Relaxed structures from a DFT study of an interstitial O2 molecule in amorphous In-Ga oxide (In:Ga = 1:5)

They can include metastable forms and reference structures, such as a clean host or a free molecule. Learned potentials proposed many of the starting structures, and made any amorphous part.

A periodic cell (Ga60In12O110, net moment 2 μB), relaxed in r2SCAN:
182
Lattice="13.0556 0 0 0 13.0556 0 0 0 13.0556" pbc="T T T"
O 7.981 1.116 0.143
In 7.906 7.678 0.129
Ga 9.644 10.111 0.12
Ga 11.323 6.857 0.208
O 11.395 9.499 0.185
O 9.054 11.808 0.182
O 11.669 4.986 0.28
O 9.532 6.406 0.514
Ga 0.396 4.551 0.673
In 1.979 7.682 0.73
O 0.161 2.696 0.822
Ga 4.558 9.236 0.784
O 2.052 5.557 1.029
O 7.13 5.759 0.982
O 3.986 0.67 1.054
O 5.688 3.326 1.057
Ga 3.998 2.459 1.153
Ga 5.46 5.145 1.238
O 3.879 10.924 1.17
O 9.25 3.665 1.447
O 8.58 9.211 1.36
O 6.435 12.323 1.426
Ga 1.493 11.031 1.727
O 12.618 11.188 1.72
O 10.182 0.654 1.773
Ga 8.664 5.363 1.838
Ga 12.246 9.319 1.924
O 11.54 7.542 2.012
O 1.125 9.151 2.045
Ga 4.68 12.381 2.025
O 3.81 8.166 2.05
In 8.418 12.267 2.214
O 0.067 0.613 2.355
O 2.96 3.257 2.402
Ga 11.587 12.598 2.505
Ga 0.128 2.462 2.702
O 0.34 4.412 2.717
O 4.549 5.653 2.729
Ga 2.715 5.108 2.765
O 6.703 7.707 2.881
O 10.221 11.318 2.937
In 9.47 2.267 2.964
Ga 7.88 9.046 3.082
Ga 4.962 7.433 3.321
O 2.011 11.841 3.268
O 9.341 5.897 3.454
Ga 10.598 7.287 3.548
O 7.562 10.799 3.534
O 8.126 0.814 3.611
O 11.479 2.634 3.641
O 1.48 6.75 3.663
O 7.563 3.807 3.771
O 4.668 12.019 3.827
O 12.149 9.325 3.885
Ga 0.873 0.119 4.038
O 9.469 8.678 4.02
O 1.317 1.967 4.16
Ga 0.25 5.533 4.184
O 4.743 2.154 4.303
Ga 10.548 10.183 4.333
Ga 3.017 2.72 4.392
In 1.054 8.648 4.402
O 12.13 12.678 4.455
O 2.746 4.589 4.603
Ga 6.093 11.106 4.576
Ga 6.12 3.176 4.792
Ga 8.568 4.919 4.833
O 11.742 6.477 4.783
O 5.559 9.401 4.768
Ga 3.153 11.542 4.875
O 4.114 7.207 5.002
O 2.67 9.718 5.14
Ga 11.652 3.357 5.302
Ga 7.944 0.539 5.388
O 9.822 3.706 5.468
O 1.879 12.699 5.61
O 0.084 4.364 5.659
O 5.483 4.699 5.712
Ga 3.794 5.564 5.83
Ga 4.2 8.874 5.822
O 6.815 12.25 5.858
O 10.399 11.01 5.953
Ga 11.194 12.688 6.024
O 9.66 0.718 6.087
O 7.372 2.228 6.059
O 8.054 5.749 6.337
Ga 11.789 7.279 6.506
O 0.323 8.175 6.456
O 7.552 9.066 6.498
O 4.228 11.543 6.51
O 2.688 2.703 6.571
O 10.285 8.391 6.667
Ga 9.559 2.453 6.848
O 11.457 2.474 6.909
Ga 1.368 3.926 6.969
O 2.311 5.492 7.109
Ga 6.384 5.454 7.212
O 7.805 10.043 7.174
O 12.622 13.047 7.23
Ga 1.299 12.368 7.29
Ga 5.663 12.603 7.313
O 5.099 1.306 7.361
O 4.671 6.348 7.617
O 4.544 9.059 7.627
Ga 10.397 10.05 7.614
O 11.139 6.186 7.83
In 9.1 6.955 7.834
Ga 6.861 2.12 7.899
O 1.902 10.774 7.939
Ga 3.418 1.732 7.95
Ga 12.51 1.663 8.163
O 6.17 3.849 8.241
O 12.104 10.441 8.209
O 7.281 0.332 8.307
In 0.672 9.11 8.341
Ga 3.729 10.65 8.258
O 7.044 6.865 8.351
O 1.987 0.595 8.502
O 8.748 2.623 8.452
O 0.605 3.122 8.503
O 9.937 11.767 8.501
Ga 3.057 6.26 8.63
Ga 5.588 7.922 8.694
O 5.098 11.779 8.874
O 2.292 7.889 8.987
O 9.669 8.89 9.151
O 11.458 0.891 9.417
Ga 11.63 11.905 9.442
Ga 8.577 12.649 9.406
O 9.247 5.606 9.487
O 4.038 2.33 9.64
Ga 5.006 3.926 9.673
Ga 11.163 5.676 9.663
O 0.062 5.706 9.755
O 6.499 9.214 9.758
O 3.466 4.928 9.856
In 10.017 2.338 10.191
O 11.385 3.874 10.182
O 4.607 7.405 10.224
O 12.92 8.639 10.246
Ga 8.268 9.512 10.215
O 3.585 10.179 10.189
Ga 1.35 0.418 10.307
Ga 0.213 3.821 10.294
Ga 5.893 10.928 10.272
O 7.755 11.29 10.333
O 0.264 12.024 10.323
Ga 11.037 8.842 10.628
Ga 7.939 5.212 10.676
Ga 3.073 8.426 10.68
O 9.123 0.608 10.844
O 6.345 4.177 10.917
O 11.055 10.715 10.885
O 0.508 1.925 11.011
Ga 0.319 6.992 11.077
O 2.922 0.131 11.205
O 11.125 7.011 11.178
Ga 4.029 1.565 11.364
O 7.298 6.78 11.351
O 2.166 6.976 11.513
O 5.798 1.292 11.745
O 8.801 3.89 11.728
Ga 5.537 7.068 11.753
O 9.083 8.99 11.775
O 0.925 4.458 11.891
In 2.917 4.967 11.949
O 5.481 11.583 11.922
In 3.337 11.304 12.075
In 12.56 11.193 12.306
O 10.752 2.243 12.359
O 3.495 2.96 12.444
In 7.023 2.865 12.534
O 3.197 9.04 12.531
Ga 12.54 1.618 12.559
O 11.704 13.04 12.665
Ga 9.782 0.471 12.769
O 4.617 5.867 12.783
Ga 6.54 12.949 12.752
Ga 10.251 3.911 12.945
O 0.056 7.275 12.924
O 5.944 8.514 12.886
O 1.462 11.3 12.959

A periodic cell (Ga60In12O110, net moment 2 μB), relaxed in HSE06:
182
Lattice="13.0556 0 0 0 13.0556 0 0 0 13.0556" pbc="T T T"
O 7.974 1.111 0.105
In 7.913 7.674 0.122
Ga 9.64 10.102 0.124
Ga 11.326 6.849 0.204
O 11.395 9.519 0.195
O 9.062 11.801 0.199
O 11.673 4.981 0.263
O 9.537 6.407 0.519
Ga 0.398 4.547 0.673
In 1.971 7.691 0.72
O 0.15 2.696 0.826
Ga 4.553 9.236 0.779
O 5.699 3.345 1.038
O 2.037 5.577 1.041
O 7.138 5.79 1.018
O 4.001 0.691 1.063
Ga 4.014 2.475 1.144
O 3.904 10.934 1.137
Ga 5.473 5.161 1.237
O 8.58 9.195 1.36
O 6.438 12.346 1.426
O 9.277 3.676 1.472
Ga 1.468 11.029 1.725
O 12.608 11.189 1.729
O 10.176 0.648 1.765
Ga 8.678 5.37 1.845
Ga 12.249 9.312 1.919
O 11.535 7.544 2.008
O 1.118 9.149 2.027
Ga 4.679 12.386 2.015
O 3.813 8.179 2.052
In 8.416 12.264 2.216
O 0.05 0.618 2.358
O 2.984 3.28 2.392
Ga 11.58 12.598 2.511
Ga 0.116 2.464 2.704
O 0.324 4.41 2.717
O 4.553 5.679 2.718
Ga 2.734 5.125 2.758
In 9.485 2.251 2.947
O 6.708 7.715 2.935
O 10.213 11.333 2.959
Ga 7.89 9.046 3.083
Ga 4.962 7.46 3.331
O 2.007 11.842 3.253
O 9.344 5.899 3.466
Ga 10.603 7.283 3.548
O 7.547 10.797 3.518
O 8.153 0.813 3.611
O 11.47 2.635 3.65
O 1.47 6.759 3.689
O 7.563 3.81 3.794
O 4.652 12.024 3.814
O 12.161 9.329 3.879
Ga 0.873 0.119 4.027
O 9.487 8.685 4.013
O 1.332 1.962 4.133
Ga 0.253 5.527 4.184
O 4.741 2.173 4.315
Ga 10.562 10.184 4.332
Ga 3.018 2.733 4.367
In 1.037 8.639 4.424
O 12.13 12.688 4.455
O 2.749 4.597 4.593
Ga 6.078 11.113 4.556
O 5.508 9.425 4.746
Ga 6.12 3.187 4.803
Ga 8.575 4.915 4.843
O 11.748 6.483 4.786
Ga 3.145 11.535 4.865
O 4.114 7.212 5.011
O 2.644 9.716 5.144
Ga 11.649 3.357 5.307
Ga 7.941 0.54 5.384
O 9.829 3.714 5.498
O 1.868 12.685 5.597
O 0.085 4.357 5.658
O 5.479 4.703 5.725
Ga 3.795 5.567 5.825
Ga 4.182 8.883 5.822
O 6.797 12.259 5.839
O 10.433 10.996 5.958
Ga 11.199 12.685 6.022
O 9.655 0.704 6.09
O 7.366 2.219 6.06
O 8.058 5.738 6.349
O 7.559 9.072 6.431
Ga 11.777 7.271 6.514
O 0.305 8.173 6.471
O 4.213 11.546 6.508
O 2.675 2.698 6.579
O 10.277 8.379 6.689
Ga 9.569 2.437 6.849
O 11.465 2.446 6.893
Ga 1.368 3.925 6.974
O 2.33 5.478 7.116
O 7.78 10.017 7.127
Ga 6.385 5.457 7.218
O 12.629 13.039 7.224
Ga 1.306 12.368 7.283
Ga 5.651 12.6 7.302
O 5.095 1.299 7.385
O 4.681 6.355 7.628
O 4.539 9.059 7.624
Ga 10.415 10.041 7.62
O 11.133 6.186 7.845
In 9.1 6.936 7.843
Ga 6.866 2.113 7.896
O 1.901 10.774 7.937
Ga 3.412 1.736 7.954
Ga 12.52 1.654 8.152
O 6.178 3.843 8.241
O 12.113 10.43 8.224
O 7.282 0.326 8.301
O 7.049 6.886 8.331
In 0.683 9.109 8.337
Ga 3.725 10.644 8.261
O 1.981 0.595 8.504
O 8.764 2.599 8.453
O 0.592 3.123 8.504
O 9.946 11.755 8.505
Ga 3.075 6.259 8.629
Ga 5.593 7.932 8.697
O 5.105 11.758 8.86
O 2.293 7.879 8.988
O 9.675 8.895 9.159
O 11.471 0.884 9.404
Ga 11.636 11.893 9.446
Ga 8.584 12.647 9.392
O 9.242 5.608 9.503
O 4.024 2.34 9.642
Ga 5.015 3.92 9.672
Ga 11.156 5.673 9.678
O 0.045 5.691 9.78
O 6.507 9.225 9.758
O 3.496 4.945 9.866
In 10.039 2.315 10.183
O 11.374 3.867 10.188
O 4.617 7.427 10.231
O 12.921 8.617 10.219
Ga 8.276 9.517 10.217
O 3.554 10.183 10.191
Ga 1.342 0.417 10.309
Ga 0.201 3.813 10.306
Ga 5.912 10.941 10.264
O 7.766 11.293 10.323
O 0.258 12.03 10.336
Ga 11.052 8.84 10.608
Ga 7.944 5.204 10.697
Ga 3.072 8.425 10.676
O 9.146 0.598 10.829
O 6.359 4.158 10.908
O 11.074 10.7 10.889
O 0.496 1.919 11.016
Ga 0.322 6.993 11.073
O 2.91 0.136 11.215
O 11.119 7.021 11.179
Ga 4.013 1.572 11.364
O 7.288 6.763 11.367
O 2.164 6.975 11.511
O 5.778 1.297 11.75
O 8.79 3.895 11.761
Ga 5.533 7.075 11.762
O 9.065 8.996 11.783
O 0.944 4.441 11.896
In 2.92 4.973 11.945
O 5.476 11.595 11.902
In 3.33 11.3 12.066
In 12.554 11.202 12.314
O 10.745 2.239 12.359
O 3.499 2.972 12.442
In 7.013 2.855 12.519
O 3.195 9.029 12.53
Ga 12.531 1.618 12.564
O 11.7 13.041 12.663
Ga 9.775 0.459 12.761
O 4.622 5.858 12.777
Ga 6.52 12.956 12.752
O 0.053 7.281 12.914
O 5.944 8.502 12.903
Ga 10.25 3.902 12.952
O 1.456 11.283 12.958

A periodic cell (Ga60In12O110, charge -1, net moment 1 μB), relaxed in r2SCAN:
182
Lattice="13.0556 0 0 0 13.0556 0 0 0 13.0556" pbc="T T T"
O 7.863 1.103 0.238
Ga 11.321 6.899 0.225
In 7.867 7.723 0.184
O 11.421 9.5 0.228
Ga 9.662 10.102 0.177
O 9.14 11.812 0.234
O 11.658 5.014 0.281
O 9.531 6.445 0.525
Ga 0.389 4.57 0.626
In 1.98 7.672 0.737
O 0.129 2.727 0.818
Ga 4.518 9.271 0.755
O 4.51 0.656 0.983
O 5.754 3.363 0.956
O 2.073 5.517 0.985
Ga 4.118 2.442 1.098
Ga 5.471 5.166 1.137
O 7.122 5.846 1.059
O 3.778 10.929 1.218
O 9.226 3.697 1.415
O 8.578 9.235 1.426
O 6.469 12.04 1.429
Ga 1.55 11.033 1.727
O 12.652 11.218 1.743
O 10.168 0.687 1.792
Ga 8.676 5.392 1.834
O 11.552 7.558 2.037
O 3.781 8.142 1.985
O 1.142 9.171 2.047
Ga 12.267 9.348 1.964
Ga 4.751 12.249 2.099
In 8.424 12.232 2.226
O 0.056 0.653 2.352
O 3.02 3.126 2.355
Ga 11.588 12.619 2.506
O 4.524 5.596 2.64
Ga 0.096 2.493 2.708
O 0.435 4.423 2.716
Ga 2.704 4.968 2.688
O 6.612 7.812 2.828
In 9.403 2.292 2.939
O 10.248 11.324 2.945
Ga 7.852 9.068 3.148
Ga 4.91 7.359 3.237
O 2.067 11.901 3.254
O 9.308 5.921 3.47
O 8.087 0.802 3.603
O 11.432 2.73 3.629
Ga 10.593 7.293 3.561
O 7.63 10.821 3.647
O 1.47 6.794 3.671
O 7.608 3.764 3.796
O 12.165 9.357 3.912
O 4.728 11.939 3.895
Ga 0.888 0.138 4.024
O 9.467 8.678 4.037
O 1.316 1.981 4.154
Ga 0.27 5.562 4.182
O 4.755 2.105 4.316
Ga 3.031 2.681 4.423
In 1.073 8.667 4.439
Ga 10.537 10.186 4.356
O 2.768 4.56 4.54
O 12.147 12.722 4.454
Ga 6.173 11.072 4.723
Ga 6.134 3.135 4.798
O 11.736 6.466 4.781
Ga 8.531 4.96 4.861
O 4.11 7.208 4.924
Ga 3.178 11.54 4.916
O 5.749 9.367 4.98
O 2.753 9.703 5.113
Ga 11.612 3.428 5.306
Ga 7.953 0.536 5.385
O 9.805 3.809 5.558
O 0.091 4.369 5.637
O 1.889 12.71 5.607
O 5.491 4.674 5.651
Ga 3.801 5.563 5.771
Ga 4.277 8.832 5.836
O 10.389 11.063 5.943
O 6.837 12.284 5.945
Ga 11.197 12.715 6.014
O 9.668 0.759 6.066
O 7.372 2.215 6.076
O 7.962 5.841 6.327
O 2.677 2.692 6.539
Ga 11.776 7.303 6.503
O 0.33 8.176 6.453
O 10.309 8.414 6.644
O 4.224 11.551 6.57
Ga 9.548 2.479 6.858
O 11.45 2.492 6.891
Ga 1.359 3.927 6.952
O 2.302 5.485 7.055
O 12.609 0.002 7.24
Ga 6.332 5.434 7.21
Ga 1.286 12.383 7.283
O 5.083 1.266 7.379
O 7.596 8.787 7.358
O 8.082 10.012 7.382
Ga 5.677 12.57 7.397
O 4.643 6.348 7.462
Ga 10.207 10.076 7.592
O 4.507 9.018 7.669
O 11.111 6.205 7.807
In 9.028 7.045 7.822
Ga 3.403 1.721 7.921
Ga 6.844 2.101 7.912
O 1.862 10.763 7.868
Ga 12.477 1.679 8.161
O 6.102 3.802 8.177
O 11.986 10.404 8.22
In 0.614 9.137 8.333
Ga 3.694 10.62 8.269
O 7.236 0.344 8.414
O 1.98 0.596 8.5
O 8.727 2.634 8.459
O 0.599 3.126 8.486
Ga 3.082 6.302 8.546
O 9.908 11.833 8.545
O 6.941 6.611 8.603
Ga 5.717 8.003 8.695
O 2.225 7.864 8.948
O 5.094 11.711 8.933
O 9.696 8.871 9.237
O 11.425 0.93 9.42
Ga 11.603 11.878 9.434
O 9.259 5.68 9.471
Ga 8.568 12.685 9.48
O 3.97 2.38 9.598
Ga 4.985 3.952 9.627
Ga 11.151 5.713 9.631
O 0.046 5.727 9.739
O 3.473 4.982 9.804
O 6.506 9.225 9.915
O 3.37 10.184 10.143
In 10.003 2.377 10.196
O 11.37 3.909 10.172
O 4.587 7.464 10.16
Ga 1.307 0.447 10.301
Ga 0.194 3.845 10.266
O 12.957 8.672 10.277
Ga 8.304 9.526 10.281
O 0.234 12.045 10.311
Ga 5.962 10.988 10.355
O 7.797 11.309 10.425
Ga 7.875 5.298 10.571
Ga 3.011 8.415 10.627
Ga 11.075 8.862 10.614
O 6.342 4.185 10.847
O 9.071 0.688 10.907
O 11.051 10.723 10.921
O 0.466 1.951 11.003
Ga 0.303 6.995 11.082
O 2.875 0.176 11.219
O 11.166 7.037 11.196
Ga 4.023 1.585 11.284
O 7.286 6.798 11.417
O 2.156 6.976 11.509
O 5.801 1.302 11.62
O 8.786 3.954 11.667
Ga 5.521 7.161 11.693
O 0.935 4.457 11.856
In 2.927 4.974 11.904
O 9.072 8.994 11.854
O 5.354 11.619 11.95
In 3.25 11.282 11.989
In 12.531 11.232 12.343
O 10.706 2.283 12.373
In 7.067 2.844 12.416
O 3.505 2.943 12.428
O 3.167 9.062 12.502
Ga 12.494 1.655 12.555
O 11.675 0.024 12.676
O 4.63 5.899 12.703
Ga 9.719 0.493 12.8
Ga 6.252 0.01 12.935
Ga 10.22 3.974 12.909
O 0.074 7.243 12.95
O 5.916 8.57 12.875
O 1.439 11.361 12.962

A periodic cell (Ga60In12O110, charge -1, net moment 1 μB), relaxed in HSE06:
182
Lattice="13.0556 0 0 0 13.0556 0 0 0 13.0556" pbc="T T T"
O 7.858 1.098 0.207
Ga 11.32 6.896 0.221
In 7.865 7.721 0.179
O 11.415 9.516 0.243
Ga 9.653 10.093 0.188
O 11.659 5.013 0.267
O 9.148 11.806 0.253
O 9.53 6.449 0.527
Ga 0.389 4.568 0.618
In 1.971 7.674 0.725
Ga 4.505 9.261 0.746
O 0.121 2.731 0.821
O 5.762 3.366 0.934
O 4.519 0.657 0.988
O 2.058 5.525 0.989
Ga 4.13 2.44 1.084
Ga 5.483 5.165 1.127
O 7.124 5.868 1.094
O 3.793 10.925 1.2
O 9.254 3.708 1.441
O 8.57 9.219 1.431
O 6.476 12.059 1.431
Ga 1.537 11.028 1.721
O 12.648 11.221 1.745
O 10.167 0.686 1.786
Ga 8.686 5.399 1.838
O 11.545 7.56 2.034
O 3.77 8.131 1.968
O 1.136 9.171 2.016
Ga 12.275 9.343 1.96
Ga 4.753 12.239 2.091
In 8.426 12.232 2.232
O 3.039 3.122 2.345
O 0.05 0.659 2.351
Ga 11.587 12.623 2.507
O 4.521 5.596 2.617
Ga 0.098 2.496 2.709
O 0.44 4.424 2.72
Ga 2.713 4.948 2.671
In 9.422 2.285 2.93
O 6.59 7.836 2.858
O 10.246 11.341 2.962
Ga 4.894 7.353 3.225
Ga 7.852 9.068 3.153
O 2.065 11.894 3.242
O 9.306 5.927 3.478
O 8.119 0.804 3.605
O 11.433 2.731 3.628
Ga 10.594 7.292 3.561
O 7.621 10.822 3.638
O 1.45 6.816 3.71
O 7.615 3.762 3.813
O 12.176 9.364 3.906
O 4.718 11.926 3.885
Ga 0.893 0.135 4.01
O 9.479 8.687 4.029
O 1.333 1.973 4.135
Ga 0.27 5.562 4.185
O 4.757 2.12 4.332
Ga 3.034 2.685 4.422
Ga 10.548 10.189 4.353
O 12.15 12.738 4.448
O 2.775 4.564 4.526
In 1.052 8.665 4.478
Ga 6.17 11.08 4.719
Ga 6.139 3.146 4.803
O 11.734 6.472 4.786
Ga 8.542 4.955 4.868
O 4.115 7.21 4.919
Ga 3.174 11.53 4.912
O 5.747 9.389 5.01
O 2.742 9.697 5.118
Ga 11.613 3.421 5.304
Ga 7.955 0.542 5.384
O 9.813 3.804 5.569
O 0.088 4.362 5.633
O 1.88 12.692 5.595
O 5.491 4.679 5.651
Ga 3.801 5.566 5.766
Ga 4.275 8.831 5.832
O 10.432 11.054 5.946
O 6.821 12.303 5.932
Ga 11.207 12.717 6.006
O 9.667 0.746 6.072
O 7.372 2.212 6.077
O 7.971 5.831 6.333
O 2.664 2.69 6.544
Ga 11.757 7.297 6.513
O 0.303 8.179 6.474
O 4.21 11.561 6.573
O 10.296 8.406 6.661
Ga 9.558 2.466 6.857
O 11.458 2.469 6.873
Ga 1.352 3.925 6.955
O 2.3 5.474 7.055
Ga 6.33 5.444 7.204
O 12.618 13.051 7.234
Ga 1.294 12.385 7.277
O 5.081 1.268 7.401
O 4.63 6.335 7.45
O 7.62 8.832 7.361
O 8.114 10.029 7.367
Ga 5.669 12.575 7.393
Ga 10.217 10.075 7.594
O 4.5 9.013 7.667
O 11.092 6.212 7.823
In 9.012 7.048 7.827
Ga 3.399 1.727 7.923
Ga 6.852 2.103 7.908
O 1.861 10.766 7.87
Ga 12.484 1.671 8.148
O 6.116 3.807 8.176
O 11.987 10.388 8.243
In 0.624 9.139 8.332
Ga 3.694 10.618 8.266
O 7.237 0.348 8.412
O 1.973 0.601 8.499
O 8.745 2.616 8.459
O 0.583 3.128 8.485
Ga 3.086 6.297 8.537
O 6.932 6.651 8.565
O 9.92 11.83 8.56
Ga 5.717 8.03 8.705
O 2.227 7.852 8.949
O 5.103 11.695 8.922
O 9.697 8.88 9.248
O 11.438 0.931 9.409
Ga 11.608 11.865 9.444
O 9.241 5.693 9.485
Ga 8.572 12.688 9.471
O 3.963 2.394 9.597
Ga 4.997 3.953 9.623
Ga 11.134 5.717 9.641
O 3.501 4.998 9.81
O 0.023 5.717 9.759
O 6.516 9.241 9.917
O 3.354 10.185 10.141
In 10.026 2.356 10.189
O 11.354 3.909 10.178
O 4.595 7.484 10.166
Ga 1.299 0.447 10.303
Ga 0.175 3.84 10.271
O 12.964 8.654 10.255
Ga 8.312 9.541 10.288
O 0.226 12.052 10.322
Ga 5.97 11.001 10.353
O 7.798 11.32 10.42
Ga 7.892 5.28 10.61
Ga 3.011 8.413 10.621
Ga 11.096 8.864 10.586
O 6.359 4.163 10.837
O 9.09 0.683 10.898
O 11.07 10.707 10.933
O 0.455 1.947 11.008
Ga 0.305 6.994 11.078
O 2.868 0.178 11.215
O 11.158 7.054 11.195
Ga 4.012 1.588 11.276
O 7.274 6.776 11.432
O 2.155 6.973 11.508
O 5.784 1.299 11.621
O 8.78 3.95 11.701
Ga 5.515 7.154 11.697
O 0.947 4.442 11.853
In 2.925 4.974 11.895
O 9.037 9.005 11.87
O 5.344 11.624 11.94
In 3.242 11.279 11.98
O 10.706 2.277 12.373
In 7.059 2.825 12.398
O 3.507 2.944 12.424
In 12.524 11.239 12.36
O 3.159 9.059 12.494
Ga 12.49 1.654 12.562
O 11.673 0.024 12.675
O 4.634 5.876 12.69
Ga 9.715 0.483 12.797
Ga 6.24 0.011 12.936
Ga 10.223 3.96 12.921
O 0.07 7.242 12.939
O 5.906 8.549 12.885
O 1.437 11.354 12.957

A periodic cell (Ga60In12O110, charge -2), relaxed in r2SCAN:
182
Lattice="13.0556 0 0 0 13.0556 0 0 0 13.0556" pbc="T T T"
In 7.936 7.728 0.053
Ga 9.644 10.13 0.062
O 7.856 1.139 0.242
Ga 11.353 6.866 0.229
O 11.409 9.515 0.2
O 9.149 11.841 0.231
O 11.669 4.987 0.293
O 9.553 6.42 0.503
Ga 0.406 4.558 0.634
In 2.004 7.681 0.749
O 0.165 2.708 0.818
Ga 4.533 9.292 0.762
O 5.76 3.414 0.924
O 4.52 0.686 0.992
O 2.087 5.521 0.991
O 7.131 5.896 1.031
Ga 4.137 2.477 1.083
Ga 5.48 5.224 1.109
O 3.781 10.951 1.222
O 8.58 9.238 1.336
O 9.194 3.718 1.393
O 6.469 12.068 1.432
Ga 1.534 11.039 1.737
O 12.631 11.224 1.741
O 10.16 0.699 1.799
Ga 8.658 5.417 1.83
Ga 12.249 9.351 1.946
O 11.548 7.561 2.025
O 3.8 8.178 2.01
O 1.131 9.18 2.044
Ga 4.75 12.271 2.106
In 8.426 12.23 2.221
O 0.033 0.649 2.385
O 3.041 3.146 2.35
Ga 11.571 12.619 2.532
O 4.547 5.634 2.63
Ga 0.078 2.491 2.712
O 0.412 4.415 2.707
Ga 2.749 4.99 2.682
In 9.372 2.309 2.922
O 6.667 7.747 2.893
O 10.234 11.342 2.984
Ga 7.874 9.052 3.066
Ga 4.936 7.404 3.267
O 2.051 11.892 3.272
O 9.309 5.912 3.473
O 8.085 0.788 3.61
O 11.41 2.736 3.635
Ga 10.6 7.283 3.553
O 7.607 10.789 3.599
O 1.464 6.799 3.655
O 7.619 3.745 3.796
O 12.156 9.359 3.904
O 4.722 11.95 3.904
O 9.475 8.679 3.977
Ga 0.88 0.133 4.051
O 1.322 1.976 4.145
Ga 0.283 5.552 4.173
O 4.749 2.085 4.302
Ga 3.032 2.683 4.408
In 1.067 8.669 4.438
Ga 10.528 10.174 4.376
O 2.767 4.563 4.527
O 12.145 12.697 4.489
Ga 6.167 11.037 4.699
Ga 6.137 3.104 4.783
O 11.745 6.46 4.768
Ga 8.509 4.968 4.867
O 4.077 7.209 4.918
O 5.665 9.348 4.902
Ga 3.18 11.525 4.936
O 2.737 9.696 5.139
Ga 11.596 3.446 5.31
Ga 7.957 0.493 5.391
O 9.788 3.825 5.572
O 0.098 4.359 5.629
O 5.499 4.652 5.61
O 1.895 12.706 5.627
Ga 3.808 5.559 5.759
Ga 4.264 8.812 5.871
O 6.856 12.217 5.945
O 10.33 11.05 5.961
Ga 11.184 12.683 6.047
O 9.664 0.747 6.08
O 7.356 2.175 6.061
O 7.934 5.828 6.351
O 2.687 2.698 6.533
Ga 11.775 7.317 6.485
O 0.321 8.194 6.451
O 10.286 8.411 6.584
O 4.235 11.506 6.584
Ga 9.533 2.474 6.855
O 11.434 2.507 6.892
Ga 1.371 3.938 6.957
O 2.309 5.496 7.053
Ga 6.306 5.371 7.212
O 12.604 0.013 7.254
Ga 1.273 12.365 7.3
O 5.07 1.188 7.378
O 4.657 6.33 7.398
Ga 5.699 12.499 7.414
O 7.539 8.583 7.628
Ga 10.159 10.039 7.616
O 4.55 8.984 7.695
O 11.141 6.199 7.78
In 9.054 7.036 7.804
Ga 3.402 1.695 7.9
Ga 6.817 2.057 7.892
O 8.088 9.929 7.928
O 1.868 10.749 7.873
O 6.018 3.72 8.122
Ga 12.455 1.697 8.169
O 11.985 10.436 8.175
Ga 3.707 10.578 8.289
O 7.244 0.321 8.4
O 8.691 2.647 8.444
In 0.587 9.145 8.352
O 1.978 0.588 8.497
O 0.598 3.132 8.479
Ga 3.134 6.342 8.527
O 9.902 11.834 8.569
Ga 5.896 8.037 8.709
O 6.846 6.348 8.768
O 2.217 7.874 8.928
O 5.135 11.638 8.955
O 9.886 8.771 9.238
O 11.391 0.961 9.421
Ga 11.603 11.876 9.427
O 9.288 5.714 9.456
Ga 8.57 12.705 9.502
O 3.933 2.364 9.586
Ga 4.95 3.934 9.599
Ga 11.168 5.734 9.621
O 0.057 5.746 9.739
O 3.459 4.989 9.778
Ga 8.363 9.593 10.002
O 4.588 7.482 10.113
O 6.519 9.184 10.087
In 9.968 2.432 10.197
O 11.38 3.924 10.152
O 3.318 10.195 10.154
Ga 1.31 0.466 10.296
Ga 0.2 3.864 10.259
O 12.963 8.695 10.318
O 0.233 12.069 10.301
Ga 7.748 5.355 10.367
Ga 6.009 10.968 10.413
O 7.825 11.337 10.469
Ga 3.012 8.417 10.606
Ga 11.068 8.856 10.706
O 6.317 4.151 10.795
O 9.052 0.734 10.913
O 11.067 10.752 10.927
O 0.463 1.971 10.991
Ga 0.307 7.008 11.095
O 2.865 0.186 11.232
O 11.213 7.008 11.244
Ga 4.019 1.591 11.28
O 7.249 6.761 11.411
O 2.163 6.989 11.501
O 5.797 1.32 11.617
O 8.775 3.974 11.591
Ga 5.508 7.227 11.669
O 9.105 9.034 11.711
O 0.943 4.469 11.857
In 2.936 4.994 11.885
In 3.247 11.286 11.994
O 5.346 11.644 11.966
In 12.532 11.264 12.344
O 10.697 2.319 12.381
In 7.079 2.881 12.38
O 3.505 2.959 12.416
Ga 12.48 1.687 12.541
O 3.188 9.062 12.509
O 11.671 0.055 12.671
O 4.62 5.944 12.682
Ga 9.714 0.53 12.799
Ga 6.248 0.046 12.944
Ga 10.176 4.026 12.875
O 5.934 8.573 12.908
O 0.104 7.242 12.975
O 1.438 11.372 12.973
